Computed values

According to r²SCAN, Sr2ZnF2 (space group I4/mmm) has a net moment of 0.0 μB per atom.

According to a learned potential, in random cells that it relaxed and DFT didn't, stannite Cu2HgSiTe4 (space group I-42m) (pair: Cu Hg) has an ordering energy by a learned potential, in cells that it relaxed and DFT didn't of 24 meV per atom.

At the r²SCAN+rVV10 level, AgZnInSe3 (space group C2221) shows a shear modulus of 17 GPa and a Young's modulus of 46 GPa.

According to full matrix elements in PBEsol, on HSE06's bands, wurtzite BeO (space group P63mc) has an electron mobility from full matrix elements of 460 cm²/(V s).

At the r²SCAN+DMFT at 600 K with a fixed double counting, paramagnetic, from the conductivity under 0.5 eV level, Fe2CoGa (space group F-43m) shows a plasma energy of the conductivity under 0.5 eV by DMFT of 3.48 eV.

According to GGA-PBEsol, Sc5S6 (space group C2/m) (wavelength: 633, thickness: 10) has a contrast of the reflectance between polarisations at 633 nm of 2 points, a mean absorption of a small sphere in water from 400 to 700 nm of 10.2 μm² per μm³, a mean absorption of a small sphere in water from 700 to 1350 nm of 26.8 μm² per μm³ and a mean ε2 of the transitions between bands from 800 to 2500 nm of 9.5.

At the Boltzmann equation in r²SCAN level, MgGeP2 (space group I-42d) shows a share of the lattice thermal conductivity that is tunnelling between modes at 300 K by the Boltzmann equation in r2SCAN of 0.93 %, a ratio of the best direction's lattice thermal conductivity to the worst's at 300 K by the Boltzmann equation in r2SCAN of 1.14, a lattice thermal conductivity in its worst direction at 300 K by the Boltzmann equation in r2SCAN of 22.56 W/(m K), a mean width of the phonons, as a share of their frequency, at 300 K by the Boltzmann equation in r2SCAN of 0.67 % and a mean lattice thermal conductivity at 300 K by the Boltzmann equation in r2SCAN of 23.64 W/(m K).

At the r²SCAN level, a (001)-oriented surface of Ba2La2MgZr3O12 (space group P1) shows a surface energy of 1.2 J/m².